Q: What does rev-vdW-DF2//r²SCAN+rVV10 give for tricarbonyl(trimethylenemethane)ruthenium adsorbed on a full inhibitor layer of bis(dimethylamino)dimethylsilane (bound by SiMe2(NMe2)2 → SiC6H17N2* + ½ H2; 1.9 per nm²), less one molecule per cell, on Ru(0001) (clean surface) (1.57 nm² of surface per supercell) (remark: not checked against measurements)?
A: The energy of molecular adsorption, with negative values meaning bound is -2.74 eV.

Task: estimate the ωB97M-V/SMD//B3LYP-D4 result for Si–O bond scission by water in the aqueous phase for silicon oxynitride modeled as the Si(NHSiH3)(OSiH3)(OH)-OSiH3 cluster (microsolvated by 3 additional waters, in pure water, associative channel) (remark: this method missed its lab check).
Answer: ΔG of the reactant complex vs. separated reactants (25 °C) 13.1 kJ/mol, free-energy difference at 25 °C (first intermediate, an adduct, minus separated reactants) 45.9 kJ/mol, G(INT2, adduct) − G(separated reactants) at 25 °C 82.7 kJ/mol, Gibbs energy of the third reaction intermediate (adduct) minus the summed Gibbs energies of the individual reactants at 25 °C 73.0 kJ/mol and free energy of the product complex with respect to the isolated reactants at 25 °C 28.6 kJ/mol